Calculated properties

[HSE06] Cs4ZnCdSb2H2 (space group Pm), -1% uniaxial strain along [001]: cell length a = 7.916 Å, unit-cell parameter b = 4.686 Å, c lattice constant = 10.84 Å, D_calc = 4.184 g/cc, mean distance to the closest neighbouring atom = 2.596 Å, shortest Cd–neighbor distance in the first coordination shell = 1.872 Å
[r²SCAN] V3TaTi2C4 (space group P-3m1), at 4 GPa: cell length a = 3.024 Å, c lattice constant = 14.39 Å, D_calc = 6.955 g/cc, mean distance to the closest neighbouring atom = 2.055 Å, shortest Ta–neighbor distance in the first coordination shell = 2.217 Å, largest Ta–ligand distance in the first coordination shell = 2.217 Å
[r²SCAN] In5Ag8Ni (space group Amm2), -0.5% biaxial strain in the (001) plane: cell length a = 4.580 Å, unit-cell parameter b = 3.094 Å, c lattice constant = 36.55 Å, D_calc = 9.589 g/cc, mean distance to the closest neighbouring atom = 2.850 Å, shortest Ni–neighbor distance in the first coordination shell = 2.853 Å
[PBEsol] FePdPt2Ni4 (space group P-4m2), at 12 GPa: cell length a = 3.595 Å, c lattice constant = 14.56 Å, D_calc = 13.89 g/cc, mean distance to the closest neighbouring atom = 2.518 Å, shortest Ni–neighbor distance in the first coordination shell = 2.496 Å, largest Ni–ligand distance in the first coordination shell = 2.631 Å
[r²SCAN] Fe3GeO4 (space group I-42m), at 6 GPa (remark: not the ground state): cell length a = 4.540 Å, c lattice constant = 9.529 Å, D_calc = 5.143 g/cc, mean distance to the closest neighbouring atom = 1.969 Å, shortest O–neighbor distance in the first coordination shell = 1.930 Å, largest O–ligand distance in the first coordination shell = 2.217 Å
[HSE06] InTlK4Cl6 (space group C2/m), +1% biaxial strain in the (010) plane: cell length a = 7.900 Å, unit-cell parameter b = 13.49 Å, c lattice constant = 7.900 Å, D_calc = 2.879 g/cc, mean distance to the closest neighbouring atom = 3.182 Å, shortest Cl–neighbor distance in the first coordination shell = 3.166 Å
[r²SCAN] In4NAs3 (space group Pmm2), -0.75% biaxial strain in the (001) plane: cell length a = 4.084 Å, unit-cell parameter b = 8.265 Å, c lattice constant = 5.809 Å, D_calc = 5.912 g/cc, mean distance to the closest neighbouring atom = 2.408 Å, shortest In–neighbor distance in the first coordination shell = 2.199 Å
[HSE06] Sc8Te3Se9 (space group C2), +3% biaxial strain in the (010) plane: cell length a = 11.44 Å, unit-cell parameter b = 7.725 Å, c lattice constant = 13.32 Å, D_calc = 4.516 g/cc, mean distance to the closest neighbouring atom = 2.718 Å, shortest Te–neighbor distance in the first coordination shell = 2.868 Å
[PBEsol] HgZn3MnZr (space group R3m), +1.6% uniaxial strain along [0001]: cell length a = 4.999 Å, c lattice constant = 13.23 Å, D_calc = 9.448 g/cc, mean distance to the closest neighbouring atom = 2.647 Å, shortest Hg–neighbor distance in the first coordination shell = 2.614 Å, largest Hg–ligand distance in the first coordination shell = 3.000 Å
[HSE06] Al3InAs2P2 (space group P3m1), -1.5% uniaxial strain along [11-20]: cell length a = 4.008 Å, c lattice constant = 13.21 Å, D_calc = 3.722 g/cc, mean distance to the closest neighbouring atom = 2.414 Å, shortest P–neighbor distance in the first coordination shell = 2.365 Å, largest P–ligand distance in the first coordination shell = 2.499 Å
[rev-vdW-DF2] FeMnS2 (space group P-4m2) (remark: doubtful): cell length a = 3.659 Å, c lattice constant = 5.072 Å, D_calc = 4.276 g/cc, mean distance to the closest neighbouring atom = 2.231 Å, shortest Fe–neighbor distance in the first coordination shell = 2.231 Å, largest Fe–ligand distance in the first coordination shell = 2.231 Å
[r²SCAN] B2 AlPd, -1% uniaxial strain along [111]: cell length a = 3.047 Å, D_calc = 7.833 g/cc, mean distance to the closest neighbouring atom = 2.616 Å, shortest Al–neighbor distance in the first coordination shell = 2.616 Å, largest Al–ligand distance in the first coordination shell = 2.646 Å, average transverse strain = 0.260 %; vs measured: unstrained AlPd (CsCl type, Pm-3m): a = 3.049 Å (phase stable above 1128 K); unstrained AlPd (cubic, Pm-3m): density = 7.812 g/cm³ (phase stable above 1128 K, X-ray)